Compound	Space group	Case	Theory	Result
(112) CaBe2Ge2-type Ni2PrAs2 surface	-	NSP calculation	DFT (r2SCAN)	vacuum work function 4.00 eV
CdBe3Te4	I-42m	-	HSE06 with spin-orbit coupling where it matters, averaged at 300 K, over all directions	average hole effective mass (HSE06) 0.41 m₀